compound; space group; system; theory; remark; quadrupole coupling eQVzz/h of ⁶³Cu [MHz]
α-quartz SiO2; P3221; C on O's site next to interstitial Cu, charge +1, spin 1, about C1 symmetry, nucleus: Cu with 1 C at 1.90 Å and 3 O at 2.05 to 2.11 Å, part of the defect, 1.9 Å from the atom with the most spin; PBEsol on HSE06 geometries; "not checked against measurements; the ground state is unsure"; -34.7